{"compound": "MoS2: monolayer MoS2 with 2 C and 2 H added, and 2 S removed, structure 7c1d44", "method": "DFT (r2SCAN)", "ΔE vs. initial structure [eV]": -0.54}
{"compound": "SrYNi4(100) surface", "space_group": "F-43m", "method": "DFT (r2SCAN)", "surface energy per unit area [J m-2]": 0.98}
{"compound": "WS2, doped with 10^17 cm⁻³ Nb, grown at 900 °C with anion share 0", "method": "HSE06 defect energies in mass action", "log10 p (cm^-3)": 16.38, "thermodynamic supersaturation [eV]": -1.18}
{"compound": "fluoborite (Mg3(BO3)F3)", "method": "DFT (r2SCAN)", "enthalpy of formation [eV per atom]": -3.34}